Os₂Si in Cmcm, no. 63 by r2SCAN meta-GGA => net spin moment 0.00 μ_B/atom
AlFe₄Ta₂V in P4/mmm, no. 123 by r2SCAN meta-GGA => largest atomic magnetic moment 1.46 μB, magnetisation μ0M 0.00 T, magnitude of the spin polarisation P at the Fermi energy 0.00 %
MgNbO₃ in R3c, no. 161 by r2SCAN meta-GGA => theoretical density 4.95 g cm⁻³, ΔE vs. competing phases 127 meV per atom, cohesion energy 6.12 eV per atom, electronic DOS g(EF) 0.16 per eV per atom
CrTiF8 in P21 by r2SCAN+U+rVV10 (remark: the magnetic order is undecided) => net spin moment 0.20 μ_B/atom
YNiNbO5 in Imm2 by r2SCAN+U => E_form -2.65 eV per atom
Ga₃Mn₅NiV₃ in I4̄m2, no. 119 by r2SCAN meta-GGA => theoretical density 7.15 g cm⁻³, ΔE vs. competing phases 41 meV per atom, cohesion energy 3.89 eV per atom, electronic DOS g(EF) 0.57 per eV per atom
Ba₈O₂₄Ta₇ in P3m1, no. 156 by r2SCAN meta-GGA => mean atomic volume 14.4 Å^3/atom
O₃SbTl in P3̄1c, no. 163 by r2SCAN+rVV10 => B0 44 GPa
Mo₂RhTe₄ in P1̄, no. 2 by r2SCAN+rVV10 => E_form -0.33 eV per atom
CoGa₂Se₃ in P2₁/m, no. 11 by r2SCAN+rVV10 => mean atomic volume 24.2 Å^3/atom
Ge₂Se₅ in P4₁2₁2, no. 92 by r2SCAN+rVV10 => net spin moment 0.00 μ_B/atom
Gd₂Ge₂Sc in P4/mbm, no. 127 by r2SCAN meta-GGA (remark: the magnetic order is undecided) => net spin moment 1.56 μ_B/atom
ZrTi2Fe2Rh3Sn3 in Imm2 by r2SCAN meta-GGA => mean atomic volume 16.7 Å^3/atom
Al₇Mn₃Sc₃Si₅ in P6₃/mmc, no. 194 by r2SCAN meta-GGA => largest atomic magnetic moment 0.58 μB, magnetisation μ0M 0.00 T, magnitude of the spin polarisation P at the Fermi energy 0.00 %, energy change from FM to the most stable non-FM ordering -6 meV per magnetic atom
GeHf₂NiTe₅ in P3̄m1, no. 164 by r2SCAN+rVV10 => mean atomic volume 26.9 Å^3/atom
CdPbPt₄Th₄ in P4/m, no. 83 by r2SCAN meta-GGA => mean atomic volume 24.3 Å^3/atom
YNiAs in P63/mmc by r2SCAN meta-GGA => calculated bandgap energy 0.00 eV
BaCu₃PSe₅ in P2₁/m, no. 11 by r2SCAN meta-GGA => mean atomic volume 25.9 Å^3/atom
Ga₃N₄Y in Pca2₁, no. 29 by r2SCAN meta-GGA => mean atomic volume 12.5 Å^3/atom
O₂Ti-II in Pbcn, no. 60, no spin by r2SCAN meta-GGA => theoretical density 4.33 g cm⁻³, cohesion energy 6.77 eV per atom; vs observed: O2Ti (phase not stated): cohesive energy = 1913 kJ/mol, or 6.609 eV per atom (enthalpy of atomisation at 298.15 K); O2Ti (srilankite, Pbcn): density = 4.37 g/cm³
Br₈GeSb in P4₂/nnm, no. 134 by r2SCAN+rVV10 => net spin moment 0.00 μ_B/atom
Bi₂Cu₄Se₂Te₃ in R3̄m, no. 166 by HSEsol => calculated bandgap energy 0.00 eV
CoGa₆O in P2, no. 3 by r2SCAN meta-GGA => mean atomic volume 15.2 Å^3/atom
CoCr₂Sc in Cm, no. 8 by r2SCAN meta-GGA => mean atomic volume 15.2 Å^3/atom